trigonal RbHgTlCl$_{6}$ (11$\bar{2}$0) [P312, No. 149], 10.2 Å thick layer; GGA-PBEsol; surface energy γ: 0.1 J m⁻²
trigonal Sc$_{3}$Zn$_{2}$Ga (11$\bar{2}$0) [P$\bar{3}$m1, No. 164], 7.0 Å thick layer; HSE (remark: doubtful: it includes the strain energy of another functional's geometry); surface energy γ: 1.4 J m⁻²
Nb5Cr [Cmmm], (010) surface, 13.4 Å film; mBEEF (remark: doubtful: it includes the strain energy of another functional's geometry); surface energy γ: 2.1 J m⁻²
monoclinic Sc$_{3}$SiSe (100) [P2$_{1}$/m, No. 11], 14.9 Å thick layer; r2SCAN+rVV10 (remark: doubtful: it includes the strain energy of another functional's geometry); surface energy γ: 1.0 J m⁻²
trigonal TiPt$_{3}$Si$_{6}$ (11$\bar{2}$0) [P3m1, No. 156], 7.6 Å thick layer; HSE (remark: doubtful: it includes the strain energy of another functional's geometry); surface energy γ: 1.4 J m⁻²
hexagonal Ta$_{4}$SnC$_{2}$As (11$\bar{2}$0) [P$\bar{6}$m2, No. 187], 4.9 Å thick layer; HISS (remark: doubtful: it includes the strain energy of another functional's geometry); surface energy γ: 2.3 J m⁻²
NbAu2 [P6/mmm], (10-10) surface, 12.0 Å film; r²SCAN; surface energy γ: 2.1 J m⁻²
tetragonal LaZnRhGe$_{2}$ (100) [I$\bar{4}$m2, No. 119], 6.2 Å thick layer; r2SCAN+SOC; surface energy γ: 1.3 J m⁻²
tetragonal Zn$_{2}$GeTe$_{4}$ (101) [I$\bar{4}$2m, No. 121], 5.3 Å thick layer; r2SCAN+SOC (remark: doubtful: it includes the strain energy of another functional's geometry); surface energy γ: 0.2 J m⁻²
cubic ScZrNi$_{2}$ (110) [Fm$\bar{3}$m, No. 225], 6.7 Å thick layer; GGA-PBEsol; surface energy γ: 1.6 J m⁻²
tetragonal V$_{5}$Mo$_{4}$Rh (101) [P4/mmm, No. 123], 11.9 Å thick layer; PET-OMAD-S (machine-learned potential); surface energy γ: 3.1 J m⁻²
tetragonal V$_{2}$MoRu$_{3}$ (101) [P4/mmm, No. 123], 11.1 Å thick layer; r²SCAN (remark: doubtful: it includes the strain energy of another functional's geometry); surface energy γ: 2.5 J m⁻²